RuCoMgO₆ (space group P3̄1c), 99Ru Mössbauer spectrum by DFT-r2SCAN → Ru Mössbauer isomer shift with respect to ruthenium metal 0.39 mm/s, e²qQ for Ru 0.33 mm/s, EFG tensor eigenvalue V_zz for Ru 4.22 ×10²¹ V/m², electric field gradient asymmetry η at the ruthenium nucleus 0.00
MgRuGa2 (space group P21/c), 99Ru Mössbauer spectrum by DFT-r2SCAN → Ru Mössbauer isomer shift with respect to ruthenium metal -0.37 mm/s, e²qQ for Ru -0.41 mm/s, EFG tensor eigenvalue V_zz for Ru -5.29 ×10²¹ V/m², electric field gradient asymmetry η at the ruthenium nucleus 0.08
RuBaGe₃ (space group I4mm), 99Ru Mössbauer spectrum by DFT-r2SCAN → Ru Mössbauer isomer shift with respect to ruthenium metal -0.34 mm/s, e²qQ for Ru 0.30 mm/s, EFG tensor eigenvalue V_zz for Ru 3.83 ×10²¹ V/m², electric field gradient asymmetry η at the ruthenium nucleus 0.00
Ti3TaRu2 (space group P4/mmm), 99Ru Mössbauer spectrum by DFT-r2SCAN → Ru Mössbauer isomer shift with respect to ruthenium metal 0.04 mm/s, e²qQ for Ru -0.05 mm/s, EFG tensor eigenvalue V_zz for Ru -0.63 ×10²¹ V/m², electric field gradient asymmetry η at the ruthenium nucleus 0.00
Ru₂Ba₃O₇ (space group Cmmm), 99Ru Mössbauer spectrum by r2SCAN+rVV10 → Ru Mössbauer isomer shift with respect to ruthenium metal -0.35 mm/s, e²qQ for Ru 0.21 mm/s, EFG tensor eigenvalue V_zz for Ru 2.73 ×10²¹ V/m², electric field gradient asymmetry η at the ruthenium nucleus 0.19
RuPaB₄ (space group Cmmm), 99Ru Mössbauer spectrum by DFT-r2SCAN → Ru Mössbauer isomer shift with respect to ruthenium metal -0.22 mm/s, e²qQ for Ru -0.11 mm/s, EFG tensor eigenvalue V_zz for Ru -1.46 ×10²¹ V/m², electric field gradient asymmetry η at the ruthenium nucleus 0.59
HoRu3B2 (space group P6/mmm), 99Ru Mössbauer spectrum by DFT-r2SCAN → Ru Mössbauer isomer shift with respect to ruthenium metal -0.16 mm/s, e²qQ for Ru -0.53 mm/s, EFG tensor eigenvalue V_zz for Ru -6.79 ×10²¹ V/m², electric field gradient asymmetry η at the ruthenium nucleus 0.76
Ir₆RuCr (space group P4/mmm), 99Ru Mössbauer spectrum by DFT-r2SCAN → Ru Mössbauer isomer shift with respect to ruthenium metal -0.17 mm/s, e²qQ for Ru 0.13 mm/s, EFG tensor eigenvalue V_zz for Ru 1.70 ×10²¹ V/m², electric field gradient asymmetry η at the ruthenium nucleus 0.00